When SrZnAl3 [I4mm] is calculated with r²SCAN, the nearest neighbours (Zn–Al) is 2.57 Å and the nearest neighbours (Sr–Zn) is 3.29 Å.